Computed values

cubic AuPd₄U (space group F-43m); DFT-PBE; magnetic moment per atom: 0.25 Bohr magnetons per atom
tetragonal Ga₄TlAsP₄ (space group I-4); r²SCAN with spin-orbit coupling; r²SCAN spin-splitting energy ΔE at the CBM: 0.000 meV; αR (CBM, r2SCAN): 0.00 eV Å; valley splitting at the valence band maximum (r2SCAN): 0.000 meV
LaMnO4 (space group I41/amd); DFT-PBE; formation energy from the elements: -2.44 eV per atom
tetragonal VNbCrO₆ (space group P-42₁m); r²SCAN+U; formation energy from the elements: -2.65 eV per atom